Simulation summary

Formula & Case & Method & Remark & Initial-state term of the O 1s XPS chemical shift, measured from the mean peak position within the amorphous HfO$_{2}$ layer of the model without the defect [eV] & O 1s final-state shift, referenced to the mean peak position in the interior of the pristine amorphous HfO$_{2}$ [eV] \\
\hline
Si(001) with an overlayer of HfO$_{2}$ & O atom (bonded to 2 Si at 1.64 Å with an angle of 157°; 1.6 Å from the defect's centre; 0.2 Å into the Si from the interface) at a Si dangling bond (backed by two Si and one O) (charge 0; spin moment 1 μB; 0.6 Å into the Si from the interface) in a stack & PBEsol ΔSCF on HSE06 geometries & atoms' shifts narrowly missed their lab check; one small model of the interface; includes this model's interface dipole & 0.49 & 0.02 \\